- Al_Ti antisite 4.0 Å below the Al-terminated Al$_3$Ti(110) surface: rev-vdW-DF2 perpendicular height of aluminum measured from the outermost atoms of the clean surface -3.82 angstrom, shift of Al from its lattice site 0.20 angstrom, Al–Al separation to the closest aluminum atom 2.76 angstrom, Bader charge on Al -0.03 e, max. host atom displacement 0.24 angstrom
- (10-10) face of β-Si$_3$N$_4$ with 4.5 × 10¹⁴ NH$_2$/cm² and 4.5 × 10¹⁴ NH/cm², recoil ejection of Si(NH2) from the surface, kick along the outward normal to the group Si(NH2) as a whole, which has 3 Si-N bonds to the surface and whose Si lies 2.23 Å below the highest atom, 1.32 nm² cell at 0 K: RPBE on r2SCAN geometries (remark: not checked against measurements) single-point removal energy of neutral Si(NH$_2$) with no geometry optimization 11.22 eV
- 4H-silicon carbide, (O$_\text{i}$ + N$_\text{i}$) complex, 4H polytype, charge 0, spin 1/2, about Cs symmetry, nucleus: C with 4 Si at 1.84 to 1.93 Å, 3.14 Å from the atom with the most spin, mean of 2 alike: DD-PBE0 on HSE06 geometries (remark: this charge is never the stable one) carbon-13 contact hyperfine coupling 27.5 MHz, axial component b of the carbon-13 hyperfine tensor (A∥ = a + 2b) 4.22 MHz, spin density integrated over the atom's Voronoi cell 0.040 electrons
- gaseous SrBr, name: strontium monobromide: ωB97X-D3(BJ) interatomic distance d(Sr-Br) 2.696 angstrom
- methylated amorphous SiO$_2$ with 2.8 Si-CH$_3$/nm² and 1.4 OH/nm² (model of SiOCH), reaction O-H* + SiH2(NEt2)2 → O-SiH(NEt2)2* + H2 (SiH2(NEt2)2 = bis(diethylamino)silane), 1.45 nm² cell: r2SCAN+rVV10 (remark: one patch of a glass that a learned potential made; the slab may have a lower form) q$_{Bader}$ of the reacting O atom at the transition state -1.54 e, q$_{Bader}$ of the reacting Si atom at the transition state 3.07 e
- gas-phase reaction GaCl2(NMe2) → GaHCl2 + MeN=CH2: transition-state theory on PBE0-D3(BJ) (remark: not checked against measurements) log10(k∞/s⁻¹) at 200 °C -6.9, log10(k∞/s⁻¹) at 300 °C -3.3, log10(k∞/s⁻¹) at 400 °C -0.8
- amorphous oxide with a metal composition of In:Ga:Zn = 1:4:1, H atom (neighbours Ga at 2.20 Å (which has 3 O); nearest O at 2.68 and 2.76 Å; H at 0.771 Å) at an O vacancy holding two H (charge +1; as H2; the missing O was bonded to 3 Ga; nearest metals Ga at 1.9 Å, Ga at 2.4 Å, Ga at 2.8 Å, Ga at 3.0 Å and Ga at 3.2 Å): r2SCAN (remark: a learned potential made the glass; this form is never the stable one in HSE06) s-orbital spin population in the atom's PAW sphere -0.011 electrons
- isolated neutral Co–Cd diatomic system, lowest electronic state found, spin-unrestricted: scalar-relativistic r2SCAN ⟨S²⟩ at 2.2 Å 3.80, ⟨S²⟩ at 2.4 Å 3.80
- gas-phase dissociation BeMe⁻ → Be + CH3⁻: ωB97M-V//ωB97X-D3(BJ) (remark: not checked against measurements) energy of dissociation at 0 K 2.70 eV
- ruthenium metal [P6$_3$/mmc, #194], freestanding 1.35 nm (11-20) film, 10 atomic layers, 300 K, current along [0001]: r2SCAN (remark: not checked against measurements; magnetic here, unlike the bulk, perhaps spuriously; functionals differ widely on its moments) ballistic conductance per unit width 17.7 G₀/nm, ballistic Landauer conductance per cross-sectional area G/A 1.01 ×10¹⁵ S/m², ballistic conductance per unit area relative to bulk 0.604, bulk-normalized conductivity (CRTA, same τ as bulk) 0.346, G↑/(G↑ + G↓) in the ballistic limit (↑ = majority spin) 49 %
- clean C54-TiSi$_2$(001), reaction [C4H10O3P]H* + Hf(NMe2)4 → [C4H10O3P]Hf(NMe2)3* + HNMe2 (Hf(NMe2)4 = tetrakis(dimethylamido)hafnium) at a full inhibitor layer of butylphosphonic acid (bound by BuPO3H2 → PC4H10O3* + H*; 3.8 per nm²), 1.57 nm² cell, gas at 10 Pa: transition-state theory on r2SCAN+rVV10 (remark: not checked against measurements; from a constrained structure, not a true saddle; other bonds change too; the slab has a lower form; the top may be a constrained point on the way into the layer; with estimated vibrations) log10 of the net rate per site in s⁻¹ at 150 °C, ignoring competing reactions -2.4, log10 of the net rate per site in s⁻¹ at 250 °C, ignoring competing reactions -3.2, log10 of the net rate per site in s⁻¹ at 350 °C, ignoring competing reactions -3.8
- H at the coincidence interface of Rh(111) with bcc Ta(110), one solute atom per 0.75 nm², matched at 6:5 surface cells, rotated by 19.5°, Ta strained by -0.4% and -2.4%: RPBE (remark: the same calculation in r2SCAN missed its lab check; an idealized interface, with no sites tried inside the Ta; the conductor would break within itself first) change in ideal work of separation per segregant atom, Rice-Wang thermodynamic model, segregant on the Rh fracture surface (negative if embrittling) -0.64 eV
- gas-phase reaction HfI2 → HfI + I: a collision-limit estimate on r2SCAN-D4//PBE0-D3(BJ) (remark: not checked against measurements; spin-orbit coupling is treated only roughly; the program warned about an electronic state) log10 of an upper bound on the high-pressure rate constant in s⁻¹ at 200 °C -25.7, log10 of an upper bound on the high-pressure rate constant in s⁻¹ at 300 °C -18.3, log10 of an upper bound on the high-pressure rate constant in s⁻¹ at 400 °C -13.1
- the gas-phase dissociative electron attachment e⁻ + SiH2(vinyl) → SiH2 + C2H3⁻: B2GP-PLYP-D3(BJ)//ωB97X-D3(BJ) (remark: not checked against measurements) thermodynamic threshold energy at 0 K 2.65 eV
- CH$_3$CH(CH)CH$_3$(a) → CH$_3$CH(C)CH$_3$(a) + H(a) on NiAl(110)-Al/Ni: RPBE//rev-vdW-DF2 (remark: not checked against measurements) energy of reaction with all species adsorbed separately -0.24 eV
- single H2O inserted into amorphous In-Ga-Zn oxide (3:2:1 cation ratio) as an intact molecule or an OH pair, at a site beside a void where it rests at charge 0 as two hydroxyls, with O bonded to Ga at 1.85 Å, In at 2.07 Å, and O bonded to Ga at 1.98 Å, In at 2.22 Å, In at 2.53 Å: HISS (remark: a learned potential made the glass; not checked against measurements, and a related check on crystals missed; one site in one model) energy difference ΔE (two hydroxyls minus intact molecule) -0.68 eV
- diamond cubic silicon [Fd-3m, #227], (F$_\text{i}$ + In$_\text{Si}$) complex, charge 0, C1 but nearly Cs symmetry, local vibrational mode: the only one, mainly a stretch of Si-F: RPBE at r2SCAN's lattice harmonic frequency calculated in the 64-atom host supercell with one k-point 696 cm^-1
- amorphous Ga-Zn mixed oxide with a molar Ga-to-Zn ratio of 1:1, O atom (bonded to 1 Ga and 2 Zn; 3.30 Å from the defect) at an O vacancy (charge 0; the missing O was bonded to 2 Ga and 1 Zn; nearest metals Zn at 1.6 Å, Ga at 1.6 Å, Ga at 2.7 Å, Zn at 3.7 Å and Ga at 3.7 Å): LAK on r2SCAN geometries (remark: such values missed their lab check; a learned potential made the glass) ¹⁷O QCC (C_Q) 2.66 MHz
- hexagonal La2O3 [P-3m1], Ti on La's site, in its lowest form at each charge: HSE06 (remark: the supercell may bias an open shell's anisotropy; not checked against measurements) dE_f/dε for biaxial strain in the (001) plane, tension positive, q = 0 139 meV/%, dE_f/dε for uniaxial stress ∥ [100] (ε > 0 in tension, q = 0, min. over orientations) 17 meV/%, maximum ∂E$_{form}$/∂ε over orientations, uniaxial tension along [100] with lateral relaxation, charge state 0 27 meV/%
- polar orthorhombic (Pca21) Hf0.5Zr0.5O2 with Yb on 6.25% of the cation sites and compensating vacancies on 1.56% of the O sites, stress-free, one quasi-random Hf15Zr15Yb2O63 cell, single domain, axis 1 the long one and 3 along the polarization as counted from fluorite: HSE06 (remark: not checked against measurements) piezoelectric coefficient e$_{33}$ -1.16 C m⁻², piezoelectric coefficient e$_{31}$ -1.56 C m⁻², piezoelectric coefficient e$_{32}$ -1.44 C m⁻², piezoelectric coefficient e$_{15}$ -0.25 C m⁻², piezoelectric coefficient e$_{24}$ 0.57 C m⁻²
- a-InGaZnO$_4$ at a low density of 5.24 g/cm³, O atom (bonded to 1 In, 1 Ga and 1 Zn; 3.88 Å from the defect) at interstitial H (charge -1; as a hydroxyl; nearest metals In at 2.6 Å, Zn at 2.6 Å, Ga at 3.0 Å, Ga at 3.0 Å and Ga at 3.1 Å): r2SCAN (remark: such values missed their lab check; a learned potential made the glass; metals trap two of the electrons, and in HSE06 such forms are almost never as stable as charge +1) ¹⁷O QCC (C_Q) -3.88 MHz, electric-field-gradient (EFG) asymmetry η 0.66
- wurtzite aluminum nitride [P6$_3$mc, #186], Al$_\text{N}$, charge -2, atom: Al with 5 Al at 2.22 to 2.76 Å, part of the defect: HSE06 ΔSCF on r2SCAN geometries (remark: such values missed their lab check, which had only other elements) change in aluminum 2p binding energy from its perfect-crystal value -6.50 eV
- clean alpha-Al$_2$O$_3$ (0001), etch step (*Br)2(*O)3AlBr → the surface without it + AlBr3(g) (AlBr3 leaving; once the site has reacted with 3 HBr), 1.37 nm² cell: r2SCAN+rVV10 (remark: not checked against measurements; other bonds change too; the products lie above the transition state; the saddle covers only part of the step) overall activation barrier including desorption (largest uphill energy difference from any state to a later one) 5.86 eV
- amorphous SiO$_2$ capped with amorphous ZrO$_2$, O atom (bonded to 3 Zr at 2.08 to 2.11 Å; 4.3 Å into the amorphous ZrO2 from the interface) in a stack: HSE06 ΔSCF (remark: atoms' shifts narrowly missed their lab check; one small model of the interface) O 1s core-level shift with respect to the mean binding energy in the a-ZrO$_2$ interior -0.39 eV
- the reaction Al(CH3CH(CH2)CH3)3I* → Al(CH3CH(CH2)CH3)3* + I* on Al-terminated θ-CuAl2(001): harmonic transition-state theory on rev-vdW-DF2 (remark: this method missed its lab check on barriers) log10 k$_f$(200 °C) in s⁻¹ 7.9, log10 k$_f$(300 °C) in s⁻¹ 8.8, log10 k$_f$(400 °C) in s⁻¹ 9.4, base-10 logarithm of the per-site reverse rate constant in s⁻¹ at 300 °C and unit coverages 7.9
- the reaction Al(CH3)3* → Al(CH3)2* + CH3* on Rh(111): r2SCAN+rVV10//rev-vdW-DF2 (remark: this method puts whole depositions too far uphill; the slab's lower magnetic state isn't used) energy of reaction with all species adsorbed separately -0.24 eV
- RhGe4 [P3121], r2SCAN structure: PBEsol Fermi velocity averaged over the Fermi surface 3.58 ×10⁵ m/s
- gas-phase dissociative ionization e⁻ + SnF4(PMe3) → SnF4⁺ + PMe3 + 2 e⁻: PBE0-D3(BJ)//ωB97X-D3(BJ) (remark: not checked against measurements) thermodynamic threshold energy at 0 K 15.34 eV
- gas-phase reaction TaMeCl4 → TaCl4 + Me: CCSD(T)//PBE0-D3(BJ) bond dissociation enthalpy at 298 K 226.0 kJ/mol
- L1_2-ordered Al$_3$Li(111) with a single O adatom per supercell, 111 Å² surface cell: PBEsol + Boltzmann transport (remark: the same calculation in r2SCAN missed its lab check on pure metals) diffusivity of surface scattering, 1 - p (0 if perfectly specular) 0.690, resistivity increase due to surface scattering times film thickness, per surface, for thick films 9.76 μΩ cm nm, diffuse scattering cross-section per defect, σ$_{diff}$ 0.5 Å², increase in ρt over the clean surface, normalized to 1 defect per nm² 0.07 μΩ cm nm
- reaction Ru(CO)$_2$(PH$_3$)⁺(g) → Ru(CO)$_2$⁺(g) + PH$_3$(g): ωB97M-V//ωB97X-D3(BJ) (remark: not checked against measurements; unsure, as CCSD(T) disagrees) energy of dissociation at 0 K 1.98 eV
- Zn,Mo-codoped polar orthorhombic ZrO$_2$ (Pca2₁) with 3.12% Zn and 3.12% Mo on the cation sites, stress-free, one quasi-random Zr30ZnMoO64 cell, single domain, axis 1 the long one and 3 along the polarization as counted from fluorite: PBEsol (remark: not checked against measurements) piezoelectric coefficient e$_{33}$ -1.78 C m⁻², piezoelectric coefficient e$_{31}$ -2.35 C m⁻², piezoelectric coefficient e$_{32}$ -2.10 C m⁻², piezoelectric coefficient e$_{15}$ -0.32 C m⁻², piezoelectric coefficient e$_{24}$ 0.76 C m⁻²